DFT results

[rev-vdW-DF2] Ru(tmm)(CO)3 adsorbed on Ru(10-11), tmm: trimethylenemethane: shortest Ru(adsorbate)–Ru(surface) bond length = 2.72 Å, smallest bond length between C of the adsorbate and Ru of the surface = 1.98 Å, smallest bond length between O of the adsorbate and Ru of the surface = 2.20 Å, largest Ru-C bond length inside the adsorbate = 2.28 Å, longest carbon-carbon bond length in the adsorbate = 1.50 Å, largest C-O bond length inside the adsorbate = 1.30 Å